DFT results

The reaction O-H* + Hf(NEtMe)4 → O-Hf(NEtMe)3* + HNEtMe (Hf(NEtMe)4 = tetrakis(ethylmethylamido)hafnium) at a full inhibitor layer of trimethoxy(propyl)silane (bound by Si(nPr)(OMe)3 + H* → SiC5H13O2* + CH4O; 2.8 per nm²), less one molecule per cell, on a-SiO2 (4.1 OH/nm²) (A = 1.45 nm², P = 10 Pa) was studied in transition-state theory on rev-vdW-DF2//r2SCAN+rVV10 (remark: not checked against measurements; crowded by its periodic images; from a constrained structure, not a true saddle; one patch of a glass that a learned potential made; the slab has a lower form; with estimated vibrations), where its Arrhenius activation energy E_a with the adsorbed state as initial state, T = 250 °C equals 0.26 eV and its common logarithm of the forward reaction rate coefficient (per second, from the adsorbed state) at 250 °C equals 6.2.